Computed values

Si(100)-(2×1), with one F on each dimer atom, etch step (*Si)CF3 + F2(g) → *SiF + CF4(g) (F2 breaking the last C-Si back bond; once the site has reacted with 2 F2; C in place of the reacting Si atom), 1.18 nm² cell
functional: r²SCAN+rVV10
remark: not checked against measurements; may include the relief of strain in an etched pit
reaction energy (from the separated reactants to the separated products): -6.61 eV

bare TiN(100), reaction Hf(NMe2)3* → Hf(NMe2)2* + NMe2* (further dissociation; following Hf(NMe2)4 → Hf(NMe2)3* + NMe2*; the grafted Hf is bonded to one N of the surface), 1.16 nm² cell
functional: rev-vdW-DF2//r²SCAN+rVV10
remark: not checked against measurements; its electronic state is in doubt
reaction energy (to the product, at the best site found): 1.85 eV

CH3C(CH)CHC(CH3)CH2O* → CH3C(C)CHC(CH3)CH2O* + H* on Ru(10-11)
functional: rev-vdW-DF2
remark: not checked against measurements
reaction energy (each species adsorbed separately): -0.50 eV

amorphous InGaZnO4 with 6.9 OH/nm², reaction [C4H9S]* + HfCl4 → Cl* + [C4H9S]HfCl3 at a full inhibitor layer of butanethiol (bound by BuSH + OH* → C4H9S* + H2O; 5.2 per nm²), cell footprint 1.16 nm²
functional: r²SCAN+rVV10
remark: not checked against measurements; in the adsorbed product the ligand only bridges to the surface; one patch of a glass that a learned potential made; the slab has a lower form
reaction energy (from the separated reactants to the adsorbed products): -0.97 eV

conversion of adsorbed Co(tmeda)Cl2 and adsorbed AlH(CH3)2 to adsorbed Co(tmeda)Cl and adsorbed AlH(CH3)2Cl on the Al/Co termination of CoAl(110), tmeda: tetramethylethylenediamine
functional: rev-vdW-DF2
remark: this method puts whole depositions too far uphill
reaction energy (each species adsorbed separately): -0.42 eV

amorphous HfO2 with 6.7 OH/nm², reaction HfCl4 → HfCl3* + Cl* at a full inhibitor layer of butylamine (bound by BuNH2 + OH* → C4H10N* + H2O; 4.2 per nm²), less one molecule per cell,, cell footprint 1.19 nm²
functional: optB88-vdW//r²SCAN+rVV10
remark: not checked against measurements; one patch of a glass that a learned potential made
reaction energy (from the separated reactants to the adsorbed products): -1.75 eV

the reaction ring-C6* → chain-C6* on Ru/Si-terminated CsCl-type RuSi(110), chain-C6: a chain of bare carbon atoms, ring-C6: a ring of bare carbon atoms
functional: RPBE//rev-vdW-DF2
remark: not checked against measurements; the surface itself rearranges
reaction energy (each species adsorbed separately): -0.13 eV

reaction Co(EtCp)* → Co* + (EtCp)* on Co(0001)
functional: RPBE//rev-vdW-DF2
remark: this method puts whole depositions too far uphill
reaction energy (each species adsorbed separately): 0.76 eV

the reaction cyclo[CH2CHCHCHCHCHCHCH]* + O* → cyclo[CHCHCHCHCHCHCHCH]* + OH* on Cu(111)
functional: optB88-vdW//rev-vdW-DF2
remark: not checked against measurements
reaction energy (each species adsorbed separately): -0.65 eV

elementary step *CO → *C + *O on Rh(111) in the presence of 9.9 preadsorbed CO per nm², 1.01 nm² of surface per periodic cell
functional: RPBE//rev-vdW-DF2
remark: not checked against measurements
reaction energy (each species adsorbed separately): 1.87 eV

elementary step AlCl3* + RhCl3* → AlCl4* + RhCl2* on Al/Rh-terminated RhAl(110)
functional: RPBE//rev-vdW-DF2
remark: this method puts whole depositions too far uphill
reaction energy (each species adsorbed separately): -0.68 eV

dissociation of adsorbed Si3H8 into adsorbed SiH3SiH2 and SiH3 on the Si-terminated CoSi2(111) surface precovered with 16.1 silicon atoms per nm², 1.12 nm² of surface per periodic cell
functional: rev-vdW-DF2
remark: not checked against measurements
reaction energy (each species adsorbed separately): -1.16 eV